{"formula": "WMo3S6Se2", "sg": "P3m1", "xc": "PBE+D3(BJ)", "unit-cell parameter a [Å]": 3.180, "c-axis lattice parameter [Å]": 24.51}
{"formula": "monoclinic ordered Hf0.25Zr0.25Ti0.5O2", "sg": "Cm", "xc": "DFT-PBEsol", "unit-cell parameter a [Å]": 10.82, "b-axis lattice constant [Å]": 3.881, "c-axis lattice parameter [Å]": 7.756}